compound & space group & method & result \\
\hline
CaRu$_{2}$As$_{2}$ & I4/mmm, tetragonal & r2SCAN meta-GGA & Ca 3d contribution to N(E$_{F}$) in states per eV per Ca atom 0.13; Ru 4d contribution to N(E$_{F}$) in states per eV per Ru atom 0.36; As 4s contribution to N(E$_{F}$) in states per eV per As atom 0.032; As 4p contribution to N(E$_{F}$) in states per eV per As atom 0.13 \\
BaPdTe & P6$_{3}$/mmc, hexagonal & r2SCAN meta-GGA & electronic band gap at the r2SCAN level without SOC 0.29 eV \\
Sc$_{4}$Sb$_{2}$PSe & P2/m, monoclinic & r2SCAN meta-GGA & Sc 3d contribution to N(E$_{F}$) in states per eV per Sc atom 0.48; Sb 5s contribution to N(E$_{F}$) in states per eV per Sb atom 0.002; Sb 5p contribution to N(E$_{F}$) in states per eV per Sb atom 0.098; P 3p contribution to N(E$_{F}$) in states per eV per P atom 0.052; Se 4p contribution to N(E$_{F}$) in states per eV per Se atom 0.043 \\
TiAlGe & Cmcm & r2SCAN meta-GGA & bare Drude plasma energy 4.31 eV; lowest unscreened intraband plasma energy over electric-field directions 3.49 eV; first (lowest) plasmon energy 17.71 eV; total solar absorptance of an opaque surface 45 %; fraction of daylight transmitted by a 10-nm-thick film 17 %; spectral extent of optical hyperbolicity 0.00 eV \\